Computed values

1. orthorhombic YPdAs [Pnma, orthorhombic]: r²SCAN formation energy -1.33 eV/atom
2. rhombohedral Nb3Co4Zn [R-3m, rhombohedral]: HSE formation energy -0.24 eV/atom
3. orthorhombic PbCu2O3 [Cmmm, orthorhombic]: r2SCAN+rVV10 (remark: doubtful: it includes the strain energy of another functional's geometry) formation energy -0.87 eV/atom
4. cubic TiAuNiAl [F-43m, cubic]: r2SCAN+rVV10 formation energy -0.48 eV/atom
5. monoclinic Mg3Pt6CoNi2 [C2/m, monoclinic]: HSE formation energy -0.69 eV/atom
6. tetragonal K2MgPbTe4 [I-42m, tetragonal]: WC formation energy -0.65 eV/atom
7. orthorhombic PdSe2F [C222_1, orthorhombic]: r²SCAN formation energy -0.65 eV/atom
8. RuAl5 [Pmmm]: PET-OMAD-S (machine-learned potential) formation energy -0.23 eV/atom
9. monoclinic Sr2Ag2HfSe5 [C2/m, monoclinic]: r²SCAN formation energy -1.43 eV/atom
10. orthorhombic TiIrPtFe [Pmmm, orthorhombic]: r²SCAN (remark: doubtful) formation energy -0.70 eV/atom
11. hexagonal YIr2Al3 [P6/mmm, hexagonal]: HSE (remark: doubtful: it includes the strain energy of another functional's geometry) formation energy -0.97 eV/atom
12. tetragonal ScAsS [P4/nmm, tetragonal]: r²SCAN formation energy -1.54 eV/atom
13. monoclinic Si2C3 [C2/m, monoclinic]: GGA-PBEsol formation energy 0.59 eV/atom
14. orthorhombic ordered ZnS0.25Se0.5Te0.25 [Cmmm, orthorhombic]: SevenNet-l3i5 (machine-learned potential) formation energy -0.36 eV/atom
15. Sn5C4Ge [I-4]: HSE formation energy 0.76 eV/atom
16. rhombohedral BaScB2O6 [R-3, rhombohedral]: r²SCAN formation energy -2.92 eV/atom
17. orthorhombic W3Mn [Cmmm, orthorhombic]: r²SCAN formation energy 0.10 eV/atom
18. rhombohedral Cd2YBiO6 [R3, rhombohedral]: vdW-DF-cx formation energy -1.87 eV/atom
19. tetragonal MgZrRuAg [P4mm, tetragonal]: HSE (remark: doubtful: it includes the strain energy of another functional's geometry) formation energy -0.35 eV/atom
20. Cd2I3Cl3 [C2]: HSE formation energy -0.81 eV/atom
21. trigonal Sr3S2Te [P-3m1, trigonal]: r²SCAN formation energy -2.30 eV/atom
22. tetragonal ZrNbCu2Si4 [P4mm, tetragonal]: HSE formation energy -0.53 eV/atom
23. tetragonal ZrIr2In [I4/mmm, tetragonal]: PET-OMAD-S (machine-learned potential) formation energy -0.60 eV/atom
24. tetragonal PdNi2Ga [P4/mmm, tetragonal]: r²SCAN formation energy -0.30 eV/atom